Compound; Space group; Case; Method; Result
Zn2SnSe2S2; #3; -; revTPSS; atomic volume 23 Å³ per atom
Mg2Pd2In3; #12; (100) surface plane, 13.7 Å film; optB88-vdW; work function Φ 3.9 eV
YSO; Cmce; (110) surface, 7.7 Å film; r2SCAN meta-GGA; electron affinity (EA) 2.3 eV
Ba3SrLa2O6; #5; -; r2SCAN meta-GGA; "mean Ba–neighbor distance (6 nearest neighbors) 2.764 Å; mean Sr–neighbor distance (6 nearest neighbors) 2.631 Å"